Task: estimate the rev-vdW-DF2 result for the band of the skeletal bend at CH bonded to two C and Ru (mixed with the antisymmetric Ru-C stretch of CH bonded to two C and Ru; the lower in wavenumber of 2 such; 2 modes per cell) at the reacting site after the step RuCp2 → Ru(C5H5)* + C5H5* on bare Rh(111) (1.0 nm² cell) (remark: such values missed their lab check in r2SCAN+rVV10; the product may have lower forms).
Answer: intensity-weighted average harmonic wavenumber 555 cm^-1

Task: estimate the r2SCAN on r2SCAN+rVV10 geometries result for an O atom (bonded to H and C, and to Ga of the surface) of intact adsorbed MeOH on pristine GaN(10-10) (coverage 1.01 per nm²) (remark: at best metastable, as a reacted form is lower).
Answer: net Bader charge of the oxygen atom in the ground state -1.21 e, atoms-in-molecules (AIM) charge on O with the core vacancy present and its charge counted -0.80 e and adsorbate Bader electron gain in the core-hole state (overstates charge transfer) 0.22

Task: estimate the HSE06 on r2SCAN geometries result for an In atom (bonded to 6 O; 3.80 Å from the defect) at an O vacancy (charge 0; the missing O was bonded to 4 In; nearest metals In at 1.8 Å, In at 2.0 Å, In at 2.4 Å, In at 2.7 Å and In at 3.6 Å) in In-Ga-Zn oxide (amorphous, 4:1:1 metal atomic ratio) (remark: such values missed their lab check, which had only other elements; a learned potential made the glass; it may ionize in a larger cell).
Answer: ¹¹⁵In C_Q 117 MHz

Task: estimate the HISS result for a vacant O site near the interface of (001)-oriented monoclinic ZrO$_2$ on amorphous SiO$_2$ (3.5 Å into the amorphous SiO2 from interface 2, at a site bonded to 2 Si) (remark: one site in one model; shallow levels aren't counted; a nearby site is lower; a lower state of another sort isn't counted; includes a wider rearrangement of the stack).
Answer: lowest-energy charge state with the Fermi level at the valence-band maximum of monoclinic ZrO$_2$ 2 e and equilibrium charge state q for E$_F$ at the monoclinic ZrO$_2$ CBM 0.00 e

Q: What does HSE06 on r2SCAN geometries give for an H atom (neighbours Zn at 1.69 Å (which has 3 O), In at 1.96 Å (5 O); nearest O at 2.78 and 2.80 Å) at an O vacancy holding one H (charge +1; as H on metal; the missing O was bonded to 1 In, 1 Ga and 1 Zn; nearest metals Zn at 1.9 Å, In at 2.2 Å, In at 3.0 Å, Zn at 3.1 Å and Zn at 3.1 Å) in In-Ga-Zn oxide (amorphous, 2:1:3 metal atomic ratio) (remark: such values missed their lab check, which had only other elements; a learned potential made the glass; includes a lasting rearrangement of the glass; the sign means little, as η is near 1)?
A: The quadrupolar coupling C_Q(²H) is 0.035 MHz and the electric field gradient asymmetry parameter is 0.96.

Task: estimate the rev-vdW-DF2 result for *(CH3)2NNH2 → *CH3N(CH2)NH2 + *H on N(CH3)2*-precovered Mo(110), 4.5 N(CH3)2* nm⁻² (1.12 nm² cell) (remark: this method missed its lab check on clean surfaces' barriers; the barrier may be too high, as the path starts above the reactants' lowest state; the layer rearranges into a higher form than its reference, and a lower one may exist).
Answer: E$_{TS}$ relative to the gas-phase reactant 0.41 eV and ΔE$_a$,app (covered − clean), with gas-phase reference states 1.69 eV

Q: What does ωB97X-D3(BJ) give for the exchange reaction CuI(g) + Al(CH$_3$)$_2$Cl(g) → CuCl(g) + Al(CH$_3$)$_2$I(g)?
A: The r(Cu–Cl) for the bond formed in the first product is 2.08 Å, the BO_Mayer(Cu–Cl) of the new bond in product 1 is 0.94, the Hirshfeld partial charge on the Cu atom of the first product is 0.42 e, the length of the newly formed Al–I bond in the second product is 2.47 Å, the MBO(Al–I) for the new bond in the second product is 1.13 and the charge on the aluminum centre in the second product by Hirshfeld partitioning is 0.53 e.

Q: What does HSE06 give for Mg on Al's site next to Zr on Al's site in wurtzite AlN in P63mc (charge +1, spin 1/2, about Cs symmetry, nucleus: Al with 4 N at 1.87 to 1.91 Å, 1.91 Å from the atom with the most spin, mean of 2 alike) (remark: the isotropic part lacks core polarization)?
A: The principal ²⁷Al hyperfine coupling of smallest magnitude is -24.5 MHz, the ²⁷Al principal hyperfine constant A$_{ii}$ (middle in magnitude) is -27.1 MHz and the largest-magnitude principal component of A(²⁷Al) is -28.2 MHz.

Task: estimate the RPBE//rev-vdW-DF2 result for Ir(acac)(CO) adsorbed on Ir(100) (acac: acetylacetonate) (remark: the same calculation in rev-vdW-DF2 missed its lab check).
Answer: ΔE$_f$ [Ir(s), CH$_4$(g), H$_2$O(g), H$_2$(g) reference] 7.77 eV

Task: estimate the rev-vdW-DF2//r2SCAN+rVV10 result for the ligand transfer F* + HBr → Br* + HF, which hands Br to a top Sn atom (originally bonded to 5 O and 1 F) on fluorinated rutile SnO2(110), with 9.3 F per nm² (1.29 nm² cell) (remark: not checked against measurements; sensitive to the slab's thickness).
Answer: adsorption energy before reaction (negative if bound) -0.32 eV, E$_{rxn}$, isolated reactants to isolated products -0.41 eV, final-state energy before desorption, relative to the separated reactants -0.68 eV and desorption energy of the volatile product 0.27 eV

Q: What does PBEsol give for randomly placed S atoms on Si sites in NiSi in Pnma (3.1 per 100 lattice sites, or 6% of the Si sites)?
A: The shortest S–S distance is 2.88 Å, the minimum S–Si nearest-neighbor distance is 2.67 Å, the minimum S–Ni nearest-neighbor distance is 2.18 Å, the shortest Si–Si distance is 2.61 Å, the minimum Si–Ni nearest-neighbor distance is 2.24 Å and the shortest Ni–Ni distance is 2.60 Å.

Task: estimate the r2SCAN-D4/SMD//B3LYP-D4 with no outer waters result for the aqueous conversion of [Hf(C3H4O3)(OH)4]²⁻ (distorted octahedral, singlet, ligand bound by 1 alcohol O and 1 carboxyl O) to [Hf(C3H5O3)(OH)5]²⁻ (octahedral, singlet, ligand bound by 1 carboxyl O, protonated at alcohol O) (balanced by liquid water; ligand, in any protonation state: L-lactate) (remark: not checked against measurements).
Answer: standard Gibbs free energy change at 25 °C 28.4 kJ mol⁻¹

Q: What does HSE06 give for a titanium interstitial defect in diamond-cubic Ge (at the measured lattice, charge +2, spin 1, about C3v symmetry, nucleus: Ge with 4 Ge at 2.44 to 2.45 Å, 5.02 Å from the atom with the most spin, mean of 3 alike)?
A: The Voronoi atomic spin population ρ is 0.007 electrons, the local s-channel spin population (PAW-sphere projection) is 0.004 electrons and the site-projected net spin of p character (PAW sphere) is 0.002 electrons.

Q: What does RPBE on r2SCAN geometries give for the recoil ejection of F from the surface of rearranged form of fluorinated wurtzite ZnO(10-10), with F (kick along the outward normal to the F atom, which has 3 F-Zn bonds to the surface and lies 1.93 Å below the highest atom, 1.34 nm² cell at 0 K) (remark: not checked against measurements)?
A: The unrelaxed removal energy of neutral F (all atoms fixed) is 5.52 eV.

Q: What does r2SCAN+rVV10 give for the etch step CHF3(g) → CHF2 (on 3 Re) + F (on 1 Re) (CHF3 breaking its C-F bond) on adsorbate-free Re(0001) (1.05 nm² cell)?
A: The interatomic F-C distance in the activated complex (bond cleaved by the reaction) is 2.23 Å and the lower bound on the imaginary frequency of the first-order saddle point is 225 cm^-1.

Task: estimate the PBEsol on rescaled r2SCAN geometries result for interstitial S in TiSi2 in Fddd (most stable site, S taken from H2S with release of H2) (remark: not checked against measurements; the lowest interstitial has a host atom off its site, which may take a high barrier to reach).
Answer: E$_{sol}$ (no ZPE) 2.46 eV and ΔE$_{sol}$ (with r2SCAN ZPE correction) 2.37 eV

Q: What does LDA on r2SCAN+rVV10 geometries give for a slab model of the monoclinic ZrO$_2$ (-111) surface (P21/c, free-standing, 6 cation layers) (2×1 cell, bare, doped with 2 Y for Zr and 1 O vacancy per 89 Å² cell, dopants in the second cation layer) (remark: the same calculation in r2SCAN+rVV10 missed its lab check; includes a move of the O vacancy to the surface)?
A: The segregation energy ΔE$_{seg}$ (zero for Y at the film centre, negative = more stable) is -0.340 eV per Y.

Q: What does r2SCAN give for an In atom (bonded to 6 O; 3.95 Å from the defect) at an O vacancy holding two H (charge 0; as two H on metals; the missing O was bonded to 4 In; nearest metals In at 2.1 Å, In at 2.2 Å, In at 2.4 Å, In at 2.9 Å and In at 3.9 Å) in am-In$_2$O$_3$ (remark: not checked against measurements; a learned potential made the glass; with the core hole its sign may differ)?
A: The initial-state contribution to the In 1s binding energy shift from the average over In atoms in the defect-free film is -0.41 eV and the initial-state In 1s core-level binding energy shift relative to the same atom in the defect-free structure is 0.16 eV.

Q: What does rev-vdW-DF2 give for subsurface interstitial B under the W(100) surface (1.2 B atoms/nm², most stable site 2.15 to 4.3 Å deep)?
A: The Δr$_{max}$ (host atoms) is 0.55 Å and the host-lattice strain energy is 2.16 eV.

Task: estimate the r2SCAN result for NbAl$_3$ in I4/mmm, No. 139 (D022 structure, in shear on (001) along [110], other stresses relaxed) (remark: past the first instability in r2SCAN).
Answer: minimum phonon frequency over q-points commensurate with a small supercell at a shear strain of 21% (excluding acoustic modes at Γ, imaginary given as negative) -0.91 THz

Task: estimate the rev-vdW-DF2 result for the reaction SiH2I2* → SiH2I* + I* on Si-terminated PtSi(011) (axes b < a < c) precovered with 3.8 CH3 per nm² (1.58 nm² cell) (remark: this method missed its lab check on clean surfaces' barriers; it binds differently on the clean surface).
Answer: ΔE$_a$,app (covered − clean), with gas-phase reference states 0.02 eV

Task: estimate the r2SCAN+rVV10 result for an N atom (bonded to O of the surface) of reacted NF3 (split into NO (with O from the slab, with no bond to the surface) and 3 × F (on Ti)) on clean (101) face of TiO$_2$ in the anatase structure (coverage 0.86 per nm²) (remark: other products may be lower).
Answer: N(adsorbate)-O(surface) bond distance 1.08 Å and z − z(top heavy atom of the adsorbate-free surface) 2.0 Å

Task: estimate the dielectric-dependent r2SCAN hybrid on r2SCAN geometries result for Si substituting for As at the Ga-core vacancy-type Frank partial dislocation in GaAs in F-43m, No. 216 (Burgers vector 1/3⟨111⟩, line along ⟨110⟩, fault plane (111), lowest core structure found, one defect per 16.0 Å of line) (remark: the same calculation in r2SCAN missed its lab check in Si; includes the potential of a charged line, which depends on the cell).
Answer: binding energy to the dislocation in charge state -1 (positive = attractive) 0.26 eV

Task: estimate the LC-ωPBE-D3(BJ)/SMD//B3LYP-D4 result for aqueous-phase scission of the aluminum–nitrogen bond in AlCl2(H2O)-NH2 (a molecular model for AlN) by HF (3 further explicit waters, etchant at 1 mol/L, a path on which the metal first binds the new group) (remark: this method missed its lab check; the change with temperature is unreliable; the metal has fewer neighbors than in many solids, so may react far more easily than its film; the metal may hold too few waters; ωB97M-V's barriers on metals are below measured ones).
Answer: log10 k (Eyring, per bond, k in s⁻¹, 80 °C, 1 M etchant) 4.3

Q: What does r2SCAN+rVV10//rev-vdW-DF2 give for the reaction Mo((CH3)3CN)(N(CH3)2)* → Mo(N(CH3)2)* + (CH3)3CN* on Mo/Si-terminated tetragonal MoSi2(110) (remark: the same calculation in rev-vdW-DF2 missed its lab check; no saddle, and the path may rise further)?
A: The energy of the highest point on the proposed path relative to the adsorbed reactant is 0.87 eV.

Q: What does HSE06 give for the complex formed by a calcium-on-yttrium substitution and an oxygen vacancy defect in cubic Y$_2$O$_3$ in Ia-3, No. 206 (charge 0, spin 1/2, on the Y site with 6 O at a mean 2.28 Å, about C1 symmetry, nucleus: Y with 5 O at 2.22 to 2.30 Å, with the most spin)?
A: The Voronoi atomic spin population ρ is 0.230 electrons, the local s-channel spin population (PAW-sphere projection) is 0.014 electrons, the site-projected net spin of p character (PAW sphere) is 0.044 electrons, the d-orbital spin population in the atom's PAW sphere is 0.043 electrons and the f-projected spin magnetization within the atom's PAW sphere is 0.003 electrons.

Task: estimate the PBEsol on rescaled r2SCAN geometries result for a self-supporting film (orientation (110), thickness 1.3 nm) of Al$_3$Sc in Pm-3m, No. 221 (9 atomic layers, both faces Al-terminated, with 4.2 F atoms/nm² adsorbed in an ordered layer on the top face) (remark: this method missed its lab check on elements' work functions).
Answer: WF (avg. of top and bottom faces) 4.06 eV

Q: What does LC-ωPBE-D3(BJ)/SMD//B3LYP-D4 give for the aqueous cleavage of the Si-N bond of Si(OSi(OH)3)(OH)2-NHSiH3 (a cluster model of nitride with silica on it) by HF with H3PO4 (3 further explicit waters, etchant at 1 mol/L, its parts already together, associative path) (remark: this method missed its lab check)?
A: The relative Gibbs energy of the pre-reactive complex (25 °C, separated reactants as zero) is 9.9 kJ mol⁻¹, the Gibbs free energy of the first transition state (Si-F bond formation) relative to the separated reactants at 25 °C is 23.9 kJ mol⁻¹, the Gibbs free energy of the intermediate (adduct) relative to the separated reactants at 25 °C is -14.9 kJ mol⁻¹, the ΔG of TS2 vs. separated reactants (Si–N cleavage, 25 °C) is -5.3 kJ mol⁻¹ and the Gibbs energy ΔG of the post-reactive complex relative to the reactants at infinite separation (25 °C) is -51.9 kJ mol⁻¹.

Q: What does PBEsol ΔSCF on r2SCAN+rVV10 geometries give for an O atom (bonded to C and Si, and to Ru of the surface; one of 2 alike) of intact adsorbed (3-aminopropyl)triethoxysilane on Ru(0001), with a quarter layer of O in hcp hollows (2×2) (coverage 0.57 per nm²) (remark: not checked against measurements)?
A: The core-level O 1s binding-energy shift (relative to O bonded to C and Si in gaseous APTES, after adding the adsorbate-free surface's work function) is 0.25 eV.

Q: What does r2SCAN+rVV10 give for a Ti atom (in I3Ti; bonded to 3 I, and to 2 O of the surface) of reacted TiI4 (split into I3Ti (on Hf and O) and I (on Hf)) on clean (-111) face of HfO$_2$ in the monoclinic phase (coverage 0.76 per nm²) (remark: other products may be lower)?
A: The shortest Ti–I bond length is 2.64 Å, the longest Ti–I bond length is 2.93 Å, the length of the shortest bond from titanium to surface oxygen is 1.76 Å, the max. Ti-O bond length (adsorbate-substrate) is 1.85 Å and the z − z(top heavy atom of the adsorbate-free surface) is 1.3 Å.

Q: What does rev-vdW-DF2 give for the reaction AlH(acac)* → AlH* + acac* on Al/Cu-terminated η2-CuAl(001) (axes b < c < a) (acac: acetylacetonate) (remark: this method missed its lab check; a much lower path may exist; DFT didn't follow the whole path)?
A: The activation energy from the adsorbed reactant is 1.58 eV.

Q: What does HSE06 ΔSCF on r2SCAN+rVV10 geometries give for an N atom (in C9H16HfN2; bonded to 2 C and Hf) of the adsorbed product of the step O-Hf(C5H5)(NMe2)2* + H → O-Hf(C5H5)(NMe2)(NMeCH2)* + H2 (earlier: HfCp(NMe2)3 binds at O-H and loses NMe2 as HNMe2) on OH-terminated α-cristobalite SiO$_2$(101) bearing 4.9 single Si–OH groups per square nanometer (coverage 0.61 per nm²) (remark: not checked against measurements; the product may have lower forms)?
A: The core-level shift of N 1s, referenced to N bonded to 2 C and Hf in isolated HfCp(NMe2)3, mean of 3 such atoms is 1.13 eV.